| crystal | space group | theory | abs. cross section per particle volume (small sphere in water, 400–700 nm) [μm²/μm³] | abs. cross section per particle volume (small sphere in water, 700–1350 nm) [μm²/μm³] |
|---|---|---|---|---|
| tetragonal La<sub>2</sub>MgAu<sub>4</sub>Al<sub>3</sub> | P-4m2 | r2SCAN | 26 | 5.5 |
| cubic UCo<sub>2</sub> | Fd-3m | r2SCAN | 7.9 | 2.3 |
| tetragonal V<sub>3</sub>Cr<sub>2</sub>Ga | P4/mmm | r2SCAN | 7.3 | 3.0 |
| KYbSe2 | R-3m | r2SCAN+rVV10 | 2.3 | 7.3 |
| monoclinic Ca<sub>2</sub>Pt<sub>2</sub>InGa<sub>3</sub> | Cm | r2SCAN | 19 | 6.0 |
| tetragonal Ca<sub>2</sub>NiPt<sub>3</sub>Sb<sub>4</sub> | P-4m2 | r2SCAN | 23 | 7.3 |
| orthorhombic Mg<sub>3</sub>NiPt<sub>2</sub> | Cmmm | r2SCAN | 18 | 4.8 |
| orthorhombic AgSn | Cmcm | r2SCAN | 11 | 2.4 |
| Ta6Nb5Al | Immm | r2SCAN | 16 | 2.8 |
| hexagonal Ca<sub>6</sub>Ir<sub>5</sub>Al<sub>7</sub> | P6<sub>3</sub>/mcm | r2SCAN | 17 | 7.3 |
| tetragonal Sc<sub>4</sub>MgRh<sub>5</sub> | P4/mmm | r2SCAN | 23 | 4.9 |
| cubic MgNiPtIn | F-43m | r2SCAN | 21 | 7.4 |
| Co2NiZnN | P4/mmm | r2SCAN | 15 | 5.8 |
| Pd3Cu2Au4 | C2/m | r2SCAN | 21 | 4.9 |
| monoclinic Y<sub>2</sub>AuSn | P2<sub>1</sub>/m | r2SCAN | 21 | 6.7 |
| tetragonal FeAgAl<sub>2</sub> | P4/mmm | r2SCAN | 15 | 6.4 |
| tetragonal Ca<sub>4</sub>AgSn<sub>3</sub> | P4/mmm | r2SCAN | 25 | 7.0 |
| Ta4Nb3Sn | P4/mmm | r2SCAN | 12 | 3.8 |
| monoclinic Ba<sub>2</sub>CuAu<sub>6</sub>Sn | C2/m | r2SCAN | 27 | 6.1 |
| tetragonal Y<sub>2</sub>SnTe | P4/mmm | r2SCAN+rVV10 | 16 | 9.3 |
| orthorhombic CoPdPt | Cmcm | r2SCAN | 12 | 2.9 |
| cubic Ca<sub>3</sub>AlO | Pm-3m | r2SCAN | 14 | 16 |
| tetragonal Hf<sub>2</sub>Ir | I4/mcm | r2SCAN | 15 | 5.1 |
| orthorhombic Sc<sub>12</sub>Cu<sub>5</sub>In | Immm | r2SCAN | 23 | 5.0 |